DFT results

According to hybrid DFT (HSE06), the La_Hf–V_O center in monoclinic HfO2 (on the O site with 3 Hf neighbours at a mean 2.08 Å, net spin 0 μB at charge +1 and 1 μB at charge 0) (remark: the host also self-traps holes; such energies were too low in their lab check) has an Eem for hole capture at q = 0 (vertical, if radiative) of 2.74 eV and a vertical photoionization energy for hole emission from charge state +1 of 5.23 eV.